Calculated properties

PET-MAD-S 1.6 (machine-learned potential) gives YAlSi (Cmcm, #63) an E_f of -0.7 eV per atom.

r²SCAN gives the (010) facet of WNbO4 (Cmmm, #65) (film 3.5 angstroms in thickness) an E_surf of 1.4 J/m^2.

GGA-PBE gives the neutral carbon self-interstitial in SnSi5C6 (P3m1, #156) (36 atoms per supercell) a M_tot per cell of 2 μ_B and a max. atomic spin moment m_s of 0.232 μ_B.

MACE-MPA-0+D3(BJ) (machine-learned potential) predicts that Ga4TeSSe2 (P3m1) has an E_f of -0.5 eV per atom.

GGA-PBEsol gives the (110) facet of Heusler compound CrRu2Si (film 4.1 angstroms in thickness) (remark: not the ground state) a work function Φ of 4.7 eV.

PET-OMat-S (machine-learned potential) predicts that Ag3Au3In2 (Pmm2, #25) (remark: doubtful: it relaxed to a cell whose proportions differ from the given one's by over 8%) has a cell volume per atom of 20 Å³ per atom.

GGA-PBE predicts that PtCuS2 (P4/mmm, #123) (remark: doubtful) has a DOS within ~0.4 eV of E_F of 0.549 states/eV per atom.

HSE06@PBE predicts that the (100) facet of HgZn2Se3 (Imm2, #44) (film 4.1 angstroms in thickness) has a calculated direct gap E_g,dir of 2.777 eV.